PbP6N12H4 (space group Fmm2, orthorhombic) | r²SCAN shifted to the HSE06 gap | E_onset (direct absorption, α = 1/μm) 5.11 eV | calculated absorption onset relative to the band gap 0.18 eV | E_onset (direct absorption, α = 10/μm) 5.80 eV | 589 nm absorption coefficient due to k-conserving transitions 0.00 per μm | ideal solar cell efficiency η (thickness L = 0.5 μm, direct absorption) 0.0 %